r²SCAN predicts that orthorhombic NiIrGeSi (Pmc2_1) (+3.6% strain applied along the [001] axis) (remark: doubtful) has a strain-induced change in total energy of 11.10 meV/atom. r2SCAN+D4 gives cubic AlLaO3 (+0.8% isotropic strain within the (001) plane) a strain-induced change in total energy of 1.563 meV/atom and a direction-averaged in-plane stress σip (positive for tension) of 3.160 GPa.